Simulation summary

optB88-vdW gives Ba3MgO (Pm-3m) a lowest ω_opt(Γ) (< 0 if imaginary) of 45.45 1/cm.
DFT (PBEsol) predicts that Na2LiSbS4 (P-42m) has a lowest ω_opt(Γ) (< 0 if imaginary) of 50.58 1/cm, an ε∞ (isotropic average) of 2.571, a long-wavelength refractive index n∞ averaged over polarisation directions of 1.603 and a Δn (ne − no) of 0.072.
r2SCAN meta-GGA gives BaSr2CaSe4 (P2/m) (-2% uniaxial strain parallel to [100]) a lowest ω_opt(Γ) (< 0 if imaginary) of 63.97 1/cm.
r2SCAN meta-GGA predicts that Ca2HfZrSbP3 (Pm) (-1% (001) biaxial strain) has a lowest ω_opt(Γ) (< 0 if imaginary) of 82.20 1/cm.
MACE-MPA-0 (machine-learned potential) gives Pd5InGe (P4/mmm) a lowest ω_opt(Γ) (< 0 if imaginary) of 80.43 1/cm.
r2SCAN meta-GGA predicts that WMoSi2C4 (P3m1) has a lowest ω_opt(Γ) (< 0 if imaginary) of 81.23 1/cm.
r2SCAN meta-GGA predicts that In2AlNAs2 (I-4m2) (+1% (001) biaxial strain) has a lowest ω_opt(Γ) (< 0 if imaginary) of 73.57 1/cm.
SevenNet-0 (machine-learned potential) predicts that KLaHf2O6 (P4/mmm) has a lowest ω_opt(Γ) (< 0 if imaginary) of -53.03 1/cm.
r2SCAN meta-GGA gives HgIn4P4Se (R3m) a lowest ω_opt(Γ) (< 0 if imaginary) of 21.60 1/cm.
r2SCAN meta-GGA predicts that LiScPb2O6 (R3) (+0.8% uniaxial strain along [11-20]) has a lowest ω_opt(Γ) (< 0 if imaginary) of 121.8 1/cm, an ε∞ (isotropic average) of 5.590 and a long-wavelength refractive index n∞ averaged over polarisation directions of 2.364.
PET-MAD-S 1.6 (machine-learned potential) predicts that MgCdTeS (Pm) (+5.4% shear strain between [001] and [010]) has a lowest ω_opt(Γ) (< 0 if imaginary) of 28.22 1/cm.
r2SCAN meta-GGA gives CsBC (P-6m2) a lowest ω_opt(Γ) (< 0 if imaginary) of 123.2 1/cm.
rVV10 gives 2H-TaS2 (P63/mmc) (+1.5% uniaxial strain along [11-20]) a lowest ω_opt(Γ) (< 0 if imaginary) of 24.51 1/cm.
DFT (PBEsol) gives TiV2Ga3 (Cmmm) (+2.4% uniaxial strain parallel to [010]) a lowest ω_opt(Γ) (< 0 if imaginary) of 170.7 1/cm.
PET-MAD-S 1.6 (machine-learned potential) gives zinc-blende BP (F-43m) (-2.4% uniaxial strain parallel to [001]) a lowest ω_opt(Γ) (< 0 if imaginary) of 815.6 1/cm.
MACE-MPA-0 (machine-learned potential) predicts that Ti2Pt2NiCuAl2 (P-4m2) (-1% uniaxial strain parallel to [001]) has a lowest ω_opt(Γ) (< 0 if imaginary) of -60.97 1/cm.